Task: estimate the hybrid DFT (HSE06) result for the C–W complex (CS–WMo) in 2H-molybdenum(IV) sulfide (2H phase, experimental lattice parameters, -1 charge state, Cs symmetry).
Answer: bond length C-W (at the defect) 2.036 Å